| Crystal | Symmetry | Functional | Result |
|---|---|---|---|
| NaLiTlCl3 (sodium lithium thallium chloride) | P21/m | r2SCAN+rVV10 | electron effective mass along b 0.64 mₑ; m_e* at 6° from a 0.80 mₑ; electron effective mass at 6° from the normal to the ab plane 2.2 mₑ |
| ZrTiCS | P-6m2 | DFT-r2SCAN | absorptive part of the interband relative permittivity at 0.5 eV 52; absorptive part of the interband relative permittivity at 0.75 eV 47; absorptive part of the interband relative permittivity at 1 eV 36; absorptive part of the interband relative permittivity at 1.25 eV 27; absorptive part of the interband relative permittivity at 1.5 eV 17; absorptive part of the interband relative permittivity at 2 eV 12 |
| Sr-La-In compound SrLaIn4 | Imm2 | DFT-r2SCAN | CIELAB lightness L* 80; CIELAB a* 1; color parameter b* 0.00; CIE 1976 a,b chroma 1 |
| C14H10ClNO2 | Cc | r2SCAN+rVV10 | H–N nearest-neighbor distance 1.02 Å; C–H nearest-neighbor distance 1.08 Å; C–O nearest-neighbor distance 1.22 Å; shortest C–C distance 1.38 Å; C–N nearest-neighbor distance 1.39 Å; C–Cl nearest-neighbor distance 1.74 Å |
| Ti-Au-In compound TiAuIn | P63/mmc | DFT-r2SCAN | (ρλ)_max (worst transport axis) 28.2 ×10⁻¹⁶ Ω m² |
| Tl2PbAuBr6 | P-1 | r2SCAN+rVV10 | volume 33.4 Å³/atom |
| Ca-Rh-Sn compound Ca2Rh2Sn3 | C2/m | DFT-r2SCAN | 400–700 nm absorption cross section per volume of a sphere in water in the small-particle limit 17 μm²/μm³; 700–1350 nm absorption cross section per volume of a sphere in water in the small-particle limit 7.7 μm²/μm³ |
| Sr3NiRh2O9 | P-3m1 | r2SCAN+U | Bader partial charge averaged over Sr sites 1.65 e; Bader partial charge averaged over Ni sites 1.43 e; Bader partial charge averaged over Rh sites 1.83 e; Bader partial charge averaged over O sites -1.11 e |